a-HfO2 (6.7 OH/nm²), tetrakis(dimethylamido)hafnium adsorbed on a full inhibitor layer of FC6H4NH2 (bound by FC6H4NH2 + OH* → C6H5NF* + H2O; 3.3 per nm²), surface cell area 1.19 nm² by r2SCAN+rVV10 (remark: one patch of a glass that a learned potential made) -> shortest H···H distance between the molecule and an inhibitor 2.10 Å, h(Hf) of the precursor above the uppermost heavy atom of the unperturbed layer 0.6 Å, net QTAIM (Bader) charge of the adsorbed species 0.04 e